DFT results

Ge3 Ni2 O8 (No. 12)
functional: r2SCAN+rVV10
net magnetization: 0.31 μB/atom

VPb2Cl6 (C2/m)
functional: HSE06 hybrid DFT
net magnetization: 0.33 μB/atom

Hf1 S3 Se5 V3 (No. 6)
functional: DFT-LDA
net magnetization: 0.20 μB/atom

Ge1 Mo1 Te3 (No. 148)
functional: rVV10
net magnetization: 0.50 μB/atom

Gd3 K1 Na2 S6 (No. 12)
functional: B3PW91
net magnetization: 1.75 μB/atom

Mn1 P2 (No. 191)
functional: r2SCAN meta-GGA
remark: not the ground state
net magnetization: 0.00 μB/atom

Cu1 Fr2 I6 Mo1 (No. 225), at 1.5 GPa
functional: PBE0
remark: not the ground state
net magnetization: 0.30 μB/atom